Simulation summary

Task: estimate the DFT-r2SCAN result for La5Al [C2/m].
Answer: d_NN(La–Al) 3.24 Å and shortest La–La bond length 3.50 Å

Task: estimate the DFT-r2SCAN result for cubic Sr₃Ni₄In₄ [I4̄3m, no. 217].
Answer: shortest Ni–Ni bond length 2.50 Å, d_NN(Ni–In) 2.55 Å and d_NN(Sr–In) 3.27 Å

Q: What does DFT-r2SCAN give for rhombohedral Li₄Mn₃HfS₈ [R3̄m, no. 166]?
A: The d_NN(Mn–S) is 2.46 Å, the d_NN(Hf–S) is 2.53 Å and the d_NN(Li–S) is 2.61 Å.

Q: What does DFT-r2SCAN give for HfNbMn [I4mm]?
A: The d_NN(Nb–Mn) is 2.62 Å and the d_NN(Hf–Mn) is 2.76 Å.

Q: What does r2SCAN+rVV10 give for C24H30N6O6S2 [P-1]?
A: The d_NN(H–N) is 1.01 Å, the d_NN(C–H) is 1.08 Å, the d_NN(C–N) is 1.33 Å, the shortest C–C bond length is 1.37 Å and the d_NN(O–S) is 1.46 Å.

Q: What does DFT-r2SCAN give for tetragonal YCuAuGe₂ [I4̄m2, no. 119]?
A: The shortest Ge–Ge bond length is 2.41 Å, the d_NN(Au–Ge) is 2.53 Å, the d_NN(Cu–Ge) is 2.53 Å and the d_NN(Y–Ge) is 3.17 Å.

Task: estimate the DFT-r2SCAN result for tetragonal NbGa [I4₁/amd, no. 141].
Answer: shortest Ga–Ga bond length 2.43 Å and d_NN(Nb–Ga) 2.63 Å

Q: What does r2SCAN+rVV10 give for monoclinic NbSeI₃ [C2/c, no. 15]?
A: The shortest Se–Se bond length is 2.33 Å, the d_NN(Nb–Se) is 2.58 Å and the d_NN(Nb–I) is 2.77 Å.

Task: estimate the DFT-r2SCAN result for C15 LaMg₂.
Answer: shortest Mg–Mg bond length 3.11 Å and d_NN(La–Mg) 3.64 Å

Task: estimate the r2SCAN+U result for Pu(OH)2Cl [P21/m].
Answer: d_NN(O–H) 0.97 Å, d_NN(Pu–O) 2.41 Å and d_NN(H–Cl) 2.54 Å

Q: What does DFT-r2SCAN give for rhombohedral RbTl₂Np₃O₁₂ [R3̄m, no. 166]?
A: The d_NN(Np–O) is 1.82 Å, the d_NN(Tl–O) is 2.79 Å and the d_NN(Rb–O) is 3.00 Å.

Q: What does r2SCAN+rVV10 give for orthorhombic SrPrCuTe₃ [Cmcm, no. 63]?
A: The d_NN(Cu–Te) is 2.65 Å, the d_NN(Pr–Te) is 3.14 Å and the d_NN(Sr–Te) is 3.33 Å.

Q: What does DFT-r2SCAN give for LaHfPt [P4/nmm]?
A: The d_NN(Hf–Pt) is 2.70 Å and the d_NN(La–Pt) is 2.96 Å.

Q: What does r2SCAN+rVV10 give for C12H16Fe2N4O2S2 [Cc]?
A: The d_NN(H–C) is 1.09 Å, the d_NN(C–O) is 1.16 Å, the d_NN(N–C) is 1.17 Å, the d_NN(Fe–C) is 1.73 Å and the d_NN(C–S) is 1.82 Å.

Q: What does DFT-r2SCAN give for La2Mg3Rh2 [C2/m]?
A: The d_NN(Mg–Rh) is 2.71 Å and the d_NN(La–Rh) is 2.95 Å.

Q: What does r2SCAN+rVV10 give for trigonal LiInZrBr₆ [P3̄1c, no. 163]?
A: The d_NN(Zr–Br) is 2.64 Å, the d_NN(Li–Br) is 2.71 Å and the d_NN(In–Br) is 3.19 Å.

Task: estimate the DFT-r2SCAN result for orthorhombic Nd₂ZrSe₅ [Pnma, no. 62].
Answer: d_NN(Zr–Se) 2.67 Å and d_NN(Nd–Se) 3.02 Å

Q: What does DFT-r2SCAN give for tetragonal Ba₃GeO₅ [I4/mcm, no. 140]?
A: The d_NN(Ge–O) is 1.76 Å and the d_NN(Ba–O) is 2.64 Å.

Q: What does DFT-r2SCAN give for orthorhombic V₄WCr₃ [Pmmm, no. 47]?
A: The d_NN(V–Cr) is 2.51 Å and the d_NN(V–W) is 2.57 Å.

Q: What does DFT-r2SCAN give for tetragonal Sr₂CaMg₅ [I4/mmm, no. 139]?
A: The d_NN(Ca–Mg) is 3.28 Å, the shortest Mg–Mg bond length is 3.28 Å and the d_NN(Sr–Mg) is 3.56 Å.

Q: What does DFT-r2SCAN give for LaPdSi3 [P2/m]?
A: The shortest Si–Si bond length is 2.34 Å, the d_NN(Pd–Si) is 2.40 Å and the d_NN(La–Si) is 3.13 Å.

Q: What does DFT-r2SCAN give for monoclinic Sr₄AlIrO₈ [P2₁/c, no. 14]?
A: The d_NN(Al–O) is 1.74 Å, the d_NN(Ir–O) is 1.92 Å and the d_NN(Sr–O) is 2.38 Å.

Task: estimate the DFT-r2SCAN result for monoclinic Ba₆PtAu₂ [P2₁/c, no. 14].
Answer: d_NN(Ba–Pt) 3.06 Å and d_NN(Ba–Au) 3.32 Å

Task: estimate the DFT-r2SCAN result for Sr2CaNpN4 [Fmm2].
Answer: d_NN(Np–N) 1.96 Å, d_NN(Ca–N) 2.47 Å and d_NN(Sr–N) 2.57 Å